DFT results

Within RPBE, Bi diffusion in bulk fcc Rh (remark: the same calculation in r2SCAN missed its lab check) is found to have a relative energy of substitutional Bi, referenced to the most stable Bi state there of 0.00 eV and a relative stability of the Bi_Rh–V_Rh pair (energy above the most stable Bi state there) of 1.11 eV.